First-principles data

Q: What does embedded-cluster CASCI(3,5) on r2SCAN orbitals give for Cr3+-doped Cs2NaInCl6 compressed to 1 GPa?
A: The E(²E) is 1.723 eV, the ⁴A_2g → ⁴T_2g absorption peak is 1.384 eV and the energy of the emitted photon is 1.060 eV.

Q: What does VASP and PySCF (embedded CASSCF) give for Cs2NaInF6:Cr³⁺ at 3 GPa?
A: The E(²E) is 2.443 eV, the ⁴A_2g → ⁴T_2g absorption peak is 1.760 eV and the energy of the emitted photon is 1.422 eV.

Q: What does VASP and PySCF (embedded CASSCF) give for Mo3+-doped Cs2LiInCl6 compressed to 3 GPa?
A: The E(²E) is 1.719 eV, the ΔE_Stokes of ⁴T_2 is 0.531 eV and the energy of the emitted photon is 1.719 eV.

Task: estimate the DFT code and PySCF (periodic CASCI) result for Cr3+-doped Rb2NaAlF6 compressed to 4 GPa.
Answer: E(²E) 1.947 eV, ⁴A_2g → ⁴T_2g absorption peak 1.951 eV, ΔE_Stokes of ⁴T_2 0.369 eV and energy of the emitted photon 1.582 eV